Calculated properties

Formula & Symmetry & Theory & Remark & E$_{form}$ [eV per atom] & experimental value \\
\hline
Zn$_3$Bi$_2$S$_2$Cl$_8$ & C2/m & r2SCAN+D3(BJ) & - & -1.08 & - \\
Lu$_3$Al$_7$ & Cmmm & HSE06 & - & -0.30 & - \\
Sc$_4$RhCu$_2$Sn & R$\bar{3}$m & PET-OMat-S (machine-learned potential) & - & -0.55 & - \\
SiGe$_8$C & R3m & MACE-MPA-0 (machine-learned potential) & - & 0.26 & - \\
Sr2Se3 & P-1 & PBEsol & - & -1.58 & - \\
MnFe$_8$Co$_3$Pt$_4$ & P4mm & r2SCAN & doubtful: it includes the strain energy of another functional's geometry & -0.15 & - \\
PbSiC$_2$ & R3m & HSE06 & doubtful: it includes the strain energy of another functional's geometry & 1.03 & - \\
MgCu4P2 & P42/mnm & PBEsol & - & -0.26 & - \\
TiMn$_2$Mg & P4/mmm & WC & doubtful & 0.16 & - \\
Ta$_4$V$_2$Ge$_5$ & Ibam & r2SCAN & - & -0.35 & - \\
Ru$_2$Cu$_3$ & R$\bar{3}$m & PET-OMat-S (machine-learned potential) & - & 0.13 & - \\
Ba$_2$PbTeO$_6$ & C2/m & LDA & doubtful: it includes the strain energy of another functional's geometry & -2.25 & - \\
CrFe$_3$Se$_4$ & P$\bar{4}$3m & MACE-MPA-0 (machine-learned potential) & - & -0.18 & - \\
tricopper phosphide & Pm$\bar{3}$m & MACE-MPA-0 (machine-learned potential) & - & 0.22 & Cu3P (P63cm): formation enthalpy = -151.5 kJ/mol (298 K) \\
Rb$_2$KAg$_3$Bi$_2$ & R$\bar{3}$m & r2SCAN & - & -0.32 & - \\
Hf$_3$Co$_2$Ni$_3$ & P$\bar{6}$2m & SevenNet-0 (machine-learned potential) & doubtful: it relaxed to a cell whose proportions differ from the given one's by over 8% & -0.44 & - \\
PbHfSiO5 & C2/c & HSE06 & - & -2.80 & - \\
YRhZn$_4$ & F$\bar{4}$3m & WC & - & -0.49 & - \\
Mo$_2$CrNbN$_4$ & P$\bar{3}$m1 & PBEsol & - & -0.76 & - \\
NiPtGe4 & P21212 & PBEsol & - & -0.29 & - \\
Ta$_3$Mn$_5$Co$_3$Zn & P3m1 & AM05 & doubtful: it includes the strain energy of another functional's geometry & -0.25 & - \\
Cu$_2$VTe$_3$Se & Cm & r2SCAN+D3(BJ) & - & -0.24 & - \\
HfMoZr2Si4 & Pmmm & rMS-RPBEl & doubtful: it includes the strain energy of another functional's geometry & -0.36 & - \\
Al4SnC2Se & P-6m2 & PBEsol & - & -0.12 & - \\
PbGeP$_2$ & I$\bar{4}$2d & r2SCAN-L & - & 0.06 & - \\
Nb$_2$WCo$_4$Cu & Pmmm & PBEsol & - & -0.04 & - \\
SrNb$_2$S$_6$ & P$\bar{3}$1m & PBEsol & - & -1.11 & - \\
Mg$_2$ZnS$_2$Te & Cmc2$_1$ & HSE06 & - & -1.18 & - \\
VAu & Pm$\bar{3}$m & TM & - & 0.17 & - \\
AgNi$_3$Al$_4$ & P4/mmm & HSE06 & - & -0.52 & - \\
Cr$_4$BC & P4/mbm & r2SCAN+rVV10 & - & -0.04 & - \\
In$_2$AlSb$_3$ & Cmmm & HSE06 & doubtful: it includes the strain energy of another functional's geometry & 0.03 & - \\